orthorhombic PbSnIn₂Ag₈Sb₄ (Cmmm) by HSEsol -> calculated bandgap energy 0.00 eV